Calculated properties

## bare Ru(0001), reaction HfCp(NMe2)3 → Hf(C5H5)(NMe2)2* + NMe2* (HfCp(NMe2)3 = (cyclopentadienyl)tris(dimethylamido)hafnium) at a full inhibitor layer of methanesulfonic acid (bound by MeSO3H → CH3SO3* + ½ H2; 5.7 per nm²), 1.57 nm² cell
optB88-vdW//r2SCAN+rVV10 results
remark: not checked against measurements; a structure isn't fully relaxed; an inhibitor lifts off the surface, over an unknown barrier; from a constrained structure, not a true saddle; includes a rearrangement of the surface; its electronic state is in doubt; the inhibitors move aside, over an unknown barrier
saddle-point energy relative to the isolated reactants: 3.31 eV
activation barrier relative to the adsorbed state: 4.22 eV
shift of the transition-state energy by the inhibitor, inhibited less uninhibited surface, each at its best site: 5.01 eV